First-principles data

* isolated slab with 8 metal-atom layers built from bulk ferroelectric Pca21 HfO2 in the (101) orientation, polar c axis, 1 NH substituting for O per face in a 36 Å² surface cell: r2SCAN+rVV10 (remark: not checked against measurements; it may have no barrier to the lower form; only metastable) mean cation–O bond length for 2-coordinate O on the negatively polarized surface 1.97 angstrom, Bader charge averaged over O atoms bound to 2 cations on the face with negative polarization charge -1.25 e, mean cation–O bond length for 3-coordinate O on the negatively polarized surface 2.12 angstrom, Bader charge averaged over O atoms bound to 3 cations on the face with negative polarization charge -1.32 e, mean bond distance to the cations for 2-coordinate OH on the negatively polarised face 2.22 angstrom, Bader charge averaged over OH species bonded to 2 cations at the surface with negative bound charge -0.70 e